Simulation summary

vdW-DF-cx predicts that Cu incorporated on the Si sublattice in HfNi2Si2 (I4/mmm) (1 in 10) (remark: doubtful: it includes the strain energy of another functional's geometry) has a substitution energy of 1.9 eV.
OFR2 predicts that Au substituting for Pd in PdNi3GeSi3 (R3) (1 in 4) (remark: doubtful: it includes the strain energy of another functional's geometry) has a substitution energy of 2.0 eV.
PET-OMat-S (machine-learned potential) gives vanadium incorporated on the Ta sublattice in TaAu4 (C2/m) (1 in 6) a substitution energy of -0.3 eV.
hybrid DFT (HSE06) predicts that In incorporated on the Sn sublattice in SnWO5 (C2) (1 in 4) (remark: doubtful: it includes the strain energy of another functional's geometry) has a substitution energy of 1.9 eV.
rMS-RPBEl predicts that Li incorporated on the In sublattice in NaCl-type indium arsenide (1 in 16) (remark: doubtful: it includes the strain energy of another functional's geometry) has a substitution energy of -0.2 eV.
AM05 predicts that Li substituting for Sn (next to 3 S and 3 Te) in Pb4Sn2S3Te3 (P3m1) (1 in 6) (remark: doubtful: it includes the strain energy of another functional's geometry) has a substitution energy of -0.9 eV.
DFT (PBEsol) predicts that Mn substituting for V in V2W (Fd-3m) (1 in 16) has a substitution energy of -0.1 eV.
DFT (PBEsol) gives In incorporated on the Sb sublattice in Sn4SbAs2 (I-42m) (1 in 5) a substitution energy of -0.1 eV.
hybrid DFT (HSE06) predicts that Cd incorporated on the Ag sublattice (5-fold site) in La2Ag3InAl4 (P-4m2) (1 in 12) has a substitution energy of 0.2 eV.
r2SCAN+rVV10 gives Hf incorporated on the Sc sublattice in Lu2ScAlO6 (R3) (1 in 4) a substitution energy of 1.7 eV.
hybrid DFT (HSE06) gives Ga substituting for Au (site 4 of 4) in Au9CuIn2 (P4/mmm) (1 in 18) a substitution energy of -0.2 eV.
DFT (PBEsol) gives Cl incorporated on the O sublattice (site 5 of 7) in BaV2P4O14 (P-1) (1 in 28) a substitution energy of 3.5 eV.
r2SCAN+rVV10 predicts that Fe incorporated on the Co sublattice in Nb2Cr3Co (R-3m) (1 in 4) (remark: doubtful: the cells may be in different spin or electronic states, so their differences needn't come from the stated change) has a substitution energy of -0.9 eV.
hybrid DFT (HSE06) gives Cu incorporated on the Ti sublattice in rocksalt titanium carbide (Fm-3m) (1 in 16) a substitution energy of 7.0 eV.
rMS-RPBEl predicts that Cd incorporated on the Au sublattice in BaMgAu2Ga (I-4m2) (1 in 10) (remark: doubtful: it includes the strain energy of another functional's geometry) has a substitution energy of 1.0 eV.
DFT (PBEsol) gives Mn incorporated on the Fe sublattice in FeGe2 (iron digermanide) (I4/mcm) (1 in 8) a substitution energy of 0.0 eV.
SevenNet-l3i5 (machine-learned potential) predicts that Ni incorporated on the Bi sublattice (next to 3 S) in sulphotsumoite (Bi3Te2S) (1 in 18) (remark: doubtful: it includes the strain energy of another functional's geometry) has a substitution energy of 1.3 eV.
DFT (PBEsol) predicts that Au substituting for Ge in A15 Nb3Ge (Pm-3n) (1 in 8) has a substitution energy of 0.8 eV.
DFT (r2SCAN) gives Cu incorporated on the Ni sublattice in MgTiNi4 (F-43m) (1 in 16) a substitution energy of 0.4 eV.
r2SCAN+rVV10 predicts that Pd incorporated on the Co sublattice in LaCoIn5 (P4/mmm) (1 in 4) (remark: doubtful: it includes the strain energy of another functional's geometry) has a substitution energy of -1.6 eV.
DFT (r2SCAN) predicts that Sn incorporated on the In sublattice (site 1 of 4) in In4Al3As6Sb (Cm) (1 in 12) (remark: doubtful) has a substitution energy of 1.4 eV.
rVV10 gives As incorporated on the Sb sublattice (next to 1 Co, 1 Rh and 2 Sb) in RhCo3Sb12 (R-3) (1 in 24) (remark: doubtful: it includes the strain energy of another functional's geometry) a substitution energy of 0.0 eV.
r2SCAN+SOC predicts that Mo incorporated on the Ta sublattice in Zr2TaWC4 (P2/m) (1 in 4) (remark: doubtful: it includes the strain energy of another functional's geometry) has a substitution energy of 1.6 eV.
BLYP predicts that Pd incorporated on the Mg sublattice in wolframite-type magnesium molybdate (P2/c) (1 in 4) (remark: doubtful: it includes the strain energy of another functional's geometry) has a substitution energy of 6.3 eV.
optB86b-vdW gives Bi incorporated on the Zn sublattice in wurtzite zinc telluride (P63mc) (1 in 18) (remark: doubtful: it includes the strain energy of another functional's geometry) a substitution energy of 2.3 eV.
hybrid DFT (HSE06) gives B incorporated on the C sublattice (next to 6 Ti) in Ti2Mo2C3 (R-3m) (1 in 12) (remark: doubtful: it includes the strain energy of another functional's geometry) a substitution energy of 1.3 eV.
MACE-MPA-0 (machine-learned potential) gives Sb incorporated on the Se sublattice (site 1 of 2) in Pb7S2Se3Te2 (P-1) (1 in 6) a substitution energy of 1.5 eV.
PET-OMat-S (machine-learned potential) predicts that Lu incorporated on the Sc sublattice in ScO2 (scandium dioxide) (C2/m) (1 in 8) has a substitution energy of -0.5 eV.
MACE-MPA-0 (machine-learned potential) predicts that Sn substituting for In in PtInF6 (C2/m) (1 in 4) (remark: doubtful: it includes the strain energy of another functional's geometry) has a substitution energy of 0.6 eV.
TM gives Ge incorporated on the Sn sublattice in MgPbSnS3 (P3m1) (1 in 4) (remark: doubtful: it includes the strain energy of another functional's geometry) a substitution energy of 0.6 eV.
hybrid DFT (HSE06) gives Sb incorporated on the Se sublattice (site 1 of 5) in Ge8SSe7 (Cm) (1 in 14) (remark: doubtful: it includes the strain energy of another functional's geometry) a substitution energy of 1.8 eV.
DFT (r2SCAN) gives Bi incorporated on the Si sublattice in X1-lanthanum oxyorthosilicate (1 in 4) a substitution energy of 8.4 eV.